| Formula | Space group | Case | Functional | Remark | Result |
|---|---|---|---|---|---|
| the reaction Mo((CH3)3CN)2(N(CH3)2)2* → Mo((CH3)3CN)2(N(CH3)2)* + N(CH3)2* on Si-terminated tetragonal MoSi2(112) | - | - | RPBE//rev-vdW-DF2 | the saddle has no imaginary mode on a rigid slab; the barrier may be too low, as DFT didn't follow the whole path | activation energy from the adsorbed reactant 0.23 eV; Ea,app (from the gas-phase reactant) 0.18 eV |
| In4AsP3 | P-43m, No. 215 | W interstitial defect, alloy with ordered site occupancies | DD-RSH-CAM | a lower state may be missing; this method missed its lab check on levels | zero-phonon transition energy for hole capture by the q = +1 defect 0.71 eV; E_rel (h⁺ capture at q = +1) 0.23 eV; mean phonon energy of the q → q + 1 hole-capture transition with q = +1 30 meV; S (Huang–Rhys, lower bound) for h⁺ capture at q = +1 7.8; crossing-point barrier for nonradiative multiphonon hole capture by the center in charge state +1 0.25 eV; luminescence band maximum for radiative capture of a hole by the defect with charge +1 0.48 eV |